Calculated properties

| crystal | case | theory | remark | lower limit of log10 of the uptake rate on oxidized Cu over that on SiO2 at 150 °C | lower limit of log10 of the uptake rate on oxidized Cu over that on SiO2 at 250 °C | upper bound on log10(rox-Cu/r_SiO2) at 150 °C | upper bound on log10(rox-Cu/r_SiO2) at 250 °C |
|---|---|---|---|---|---|---|---|
| Cu with native oxide, represented by Cu2O(100) bearing 5.6 bridging OH/nm², compared to a-SiO2 bearing 4.1 OH/nm² | initial uptake of tricarbonyl(trimethylenemethane)ruthenium after the inhibitor (dimethylamino)trimethylsilane (100 Pa; a full layer wherever it stays), p_precursor = 10 Pa | transition-state theory on r2SCAN+rVV10 (no better than guessing on published processes) | this method missed its lab check on sticking probabilities; first steps on ideal surfaces, not a film's selectivity; one patch of a glass that a learned potential made; the limits are for a further step that takes 1 s or no time; the reference surface relaxed to a lower form; the slab has a lower form; this approach missed its lab check on selectivity; uptake on SiO2 is rough; uptake on oxidised Cu may be too low | -12.0 | -9.5 | -8.4 | -4.6 |